DFT results

Crystal, Symmetry, System, Functional, Remark, Isotropic HFC of ⁸⁷Sr [MHz], Axial part (A∥ − A_iso)/2 of the ⁸⁷Sr hyperfine interaction [MHz]
tetragonal SrTiO3, I4/mcm, "vacancy of Ti, charge -3, spin 1/2, about C1 symmetry, nucleus: Sr with 12 O at 2.60 to 3.05 Å, 3.05 Å from the atom with the most spin, mean of 2 alike", DFT-HSE06, this charge is never the stable one; some of the distortion may be the host's own; the isotropic part lacks core polarization, 0.82, -0.18